trigonal SnPbMg2Se2Te2 (space group P3m1) (-3% (0001) biaxial strain, out-of-plane dimension fixed) was studied in PBEsol, where its onset of strong absorption (10 per μm) equals 1.965 eV, its reflectance at 589 nm equals 39.57 %, its refractive index at 589 nm equals 4.274, its extinction coefficient at 589 nm equals 0.689, its refractive index at 193 nm equals 1.338 and its extinction coefficient at 193 nm equals 2.018.
O3-NaScO2 (+4.5% shear deformation between [0001] and [1-100]) was studied in r2SCAN, where its onset of strong absorption (10 per μm) equals 5.245 eV, its reflectance at 589 nm equals 10.44 %, its refractive index at 589 nm equals 1.955, its extinction coefficient at 589 nm equals 0.000, its refractive index at 193 nm equals 2.087 and its extinction coefficient at 193 nm equals 0.612.
Within r2SCAN, orthorhombic PbHgSe2 (space group Pmc2_1) is found to have an onset of strong absorption (10 per μm) of 1.974 eV, a reflectance at 589 nm of 33.10 %, a refractive index at 589 nm of 3.603, an extinction coefficient at 589 nm of 0.595, a refractive index at 193 nm of 1.569 and an extinction coefficient at 193 nm of 1.595.
NiAs-type BaO (space group P63/mmc) (-1.6% biaxial strain in the (11-20) plane) was studied in r2SCAN, where its onset of strong absorption (10 per μm) equals 4.120 eV, its reflectance at 589 nm equals 13.46 %, its refractive index at 589 nm equals 2.159, its extinction coefficient at 589 nm equals 0.000, its refractive index at 193 nm equals 2.284 and its extinction coefficient at 193 nm equals 0.938. When unstrained BaO (Fm-3m) is measured, the refractive index is 1.98 (at 589 nm, made by fusion).
Within r2SCAN, tetragonal BaLu2PdO5 (space group P4/mbm) (lattice parameters set to BaLa2PdO5 values) is found to have an onset of strong absorption (10 per μm) of 3.243 eV, a reflectance at 589 nm of 18.75 %, a refractive index at 589 nm of 2.527, an extinction coefficient at 589 nm of 0.029, a refractive index at 193 nm of 2.019 and an extinction coefficient at 193 nm of 1.060.
orthorhombic Sr2ScBiSn2O9 (space group Cmmm) was studied in r2SCAN, where its onset of strong absorption (10 per μm) equals 3.330 eV, its reflectance at 589 nm equals 16.11 %, its refractive index at 589 nm equals 2.341, its extinction coefficient at 589 nm equals 0.000, its refractive index at 193 nm equals 1.896 and its extinction coefficient at 193 nm equals 0.664.
rhombohedral RaPtCl6 (space group R-3m) ((0001) biaxial strain, ε = -0.75%) was studied in LAK, where its onset of strong absorption (10 per μm) equals 2.921 eV, its reflectance at 589 nm equals 15.36 %, its refractive index at 589 nm equals 2.289, its extinction coefficient at 589 nm equals 0.002, its refractive index at 193 nm equals 1.366 and its extinction coefficient at 193 nm equals 0.554.
orthorhombic PbMgSe2 (space group Pmmn) was studied in DSH (remark: doubtful), where its onset of strong absorption (10 per μm) equals 2.220 eV and its extinction coefficient at 589 nm equals 0.088.